{"compound": "ScFeOs", "space_group": "Imma", "method": "r²SCAN", "imaginary dielectric function ε2 (interband only) at 3 eV": 17, "imaginary dielectric function ε2 (interband only) at 5 eV": 9.7}
{"compound": "SrCaCdAsP", "space_group": "Cmc21", "method": "r2SCAN+rVV10", "number of 4d electrons per cadmium atom in filled states": 10, "DOS-weighted average of E − E_VBM over occupied Cd 4d states [eV]": -8.74, "number of 4s electrons per arsenic atom in filled states": 1.8, "DOS-weighted average of E − E_VBM over occupied As 4s states [eV]": -10.17, "number of 4p electrons per arsenic atom in filled states": 4.8, "DOS-weighted average of E − E_VBM over occupied As 4p states [eV]": -1.81}